At the hybrid DFT (HSE06) level, a (010) slab of AgAlS2 in Pna21 (11.8 Å thick) shows a mean distance to the nearest neighbour of 2.297 Å, a distance between the film's outermost nuclei of 10.98 Å and a shortest distance between two atoms of 2.129 Å.

At the DFT (r2SCAN) level, a (110) slab of Ga2GeBi in I-42d (8.5 Å thick) shows a mean distance to the nearest neighbour of 2.498 Å, a distance between the film's outermost nuclei of 7.394 Å and a shortest distance between two atoms of 2.395 Å.

At the DFT (r2SCAN) level, a (0001) slab of Cu3Zn in P63/mmc (8.4 Å thick) shows a mean distance to the nearest neighbour of 2.536 Å, a distance between the film's outermost nuclei of 6.468 Å and a shortest distance between two atoms of 2.526 Å.

At the DFT (r2SCAN) level, a (010) slab of CuCd2GaS4 in Cm (5.8 Å thick) shows a mean distance to the nearest neighbour of 2.298 Å, a distance between the film's outermost nuclei of 4.630 Å and a shortest distance between two atoms of 2.194 Å.

At the DFT (r2SCAN) level, the (001) surface of MnB in Cmcm (8.8 Å film) shows a mean distance to the nearest neighbour of 1.960 Å, a distance between the film's outermost nuclei of 7.410 Å and a shortest distance between two atoms of 1.759 Å.

At the DFT-PBEsol level, a (100) slab of DyNi2Si2 in I4/mmm (5.9 Å thick) shows a mean distance to the nearest neighbour of 2.370 Å, a distance between the film's outermost nuclei of 4.126 Å and a shortest distance between two atoms of 2.186 Å.

At the DFT (r2SCAN) level, a (100) slab of Pd5Au7 in C2/m (19.3 Å thick) shows a mean distance to the nearest neighbour of 2.807 Å, a distance between the film's outermost nuclei of 17.80 Å and a shortest distance between two atoms of 2.764 Å.

At the DFT-PBEsol level, a (110) film of Co2Pt2NiAl (~8 Å thick, outermost Al replaced by B) shows a mean distance to the nearest neighbour of 2.334 Å, a height between the outermost atoms of 5.693 Å and a distance from a replaced site to the nearest atom of the rest of the film of 1.993 Å.

According to DFT-PBEsol, a (101) film of PtGaSi (slab thickness of about 10 Å, indexed in the ordered cell, Ga atoms nearest the surface replaced with Al) has a mean distance to the nearest neighbour of 2.478 Å, a height between the outermost atoms of 8.261 Å and a distance from a replaced site to the nearest atom of the rest of the film of 2.528 Å.

At the DFT (r2SCAN) level, a (110) slab of La5NS4 in I4/mmm (8.6 Å thick) shows a mean distance to the nearest neighbour of 2.703 Å, a distance between the film's outermost nuclei of 6.116 Å and a shortest distance between two atoms of 2.378 Å.

At the DFT-PBEsol level, the (0001) surface of SnTe2 in P-3m1 (5.7 Å film) shows a mean distance to the nearest neighbour of 2.994 Å, a distance between the film's outermost nuclei of 3.387 Å and a shortest distance between two atoms of 2.994 Å.

According to DFT-PBEsol, the (100) surface of Fe5Ir in Cmmm (8.1 Å film) has a mean distance to the nearest neighbour of 2.439 Å, a distance between the film's outermost nuclei of 6.025 Å and a shortest distance between two atoms of 2.417 Å.

At the DFT (r2SCAN) level, a (001) slab of Au2Al in I41/amd (17.1 Å thick) shows a mean distance to the nearest neighbour of 2.663 Å, a distance between the film's outermost nuclei of 14.64 Å and a shortest distance between two atoms of 2.648 Å.

At the DFT (r2SCAN) level, a (11-20) slab of AgSb3 in R-3m (12.6 Å thick) (remark: doubtful: the cell's symmetry or starting geometry may have kept it from a lower structure) shows a mean distance to the nearest neighbour of 2.860 Å and a shortest distance between two atoms of 2.795 Å.

According to DFT (r2SCAN), a (010) slab of V3Cu in Cmmm (3.9 Å thick) has a mean distance to the nearest neighbour of 2.376 Å, a distance between the film's outermost nuclei of 1.942 Å and a shortest distance between two atoms of 2.321 Å.

At the hybrid DFT (HSE06) level, the (11-20) surface of Ga3AlPSb3 in P3m1 (4.2 Å film) shows a mean distance to the nearest neighbour of 2.489 Å, a distance between the film's outermost nuclei of 2.838 Å and a shortest distance between two atoms of 2.299 Å.

At the DFT (r2SCAN) level, a (110) slab of YPdAuIn in F-43m (9.6 Å thick) shows a mean distance to the nearest neighbour of 2.865 Å, a distance between the film's outermost nuclei of 7.428 Å and a shortest distance between two atoms of 2.781 Å.

At the DFT (r2SCAN) level, the (101) surface of Mg2La3In in P4/mmm (14.8 Å film) shows a mean distance to the nearest neighbour of 3.355 Å, a distance between the film's outermost nuclei of 13.86 Å and a shortest distance between two atoms of 3.244 Å.

At the DFT (r2SCAN) level, a (100) slab of Co8Sn in I4/mmm (11.3 Å thick) shows a mean distance to the nearest neighbour of 2.372 Å, a distance between the film's outermost nuclei of 9.911 Å and a shortest distance between two atoms of 2.266 Å.

According to DFT-PBEsol, a (110) slab of Rh3Ni7 in C2/m (13.8 Å thick) has a mean distance to the nearest neighbour of 2.466 Å, a distance between the film's outermost nuclei of 12.79 Å and a shortest distance between two atoms of 2.421 Å.

At the DFT (r2SCAN) level, the (001) surface of Pt8Sn in I4/mmm (7.9 Å film) shows a mean distance to the nearest neighbour of 2.744 Å, a distance between the film's outermost nuclei of 6.460 Å and a shortest distance between two atoms of 2.725 Å.

At the DFT (r2SCAN) level, a (110) slab of ScNiSn in F-43m (8.6 Å thick) shows a mean distance to the nearest neighbour of 2.526 Å, a distance between the film's outermost nuclei of 6.431 Å and a shortest distance between two atoms of 2.495 Å.

According to r2SCAN+D3(BJ), a sheet of B2NAs in C2 (number of layers: 2) has a mean distance to the nearest neighbour of 1.589 Å, a height between the outermost atoms of 6.687 Å and a mean spacing of the layers of 4.522 Å.

At the DFT (r2SCAN) level, the (110) surface of YRhPdIn in F-43m (7.0 Å film) shows a mean distance to the nearest neighbour of 2.772 Å, a distance between the film's outermost nuclei of 4.855 Å and a shortest distance between two atoms of 2.651 Å.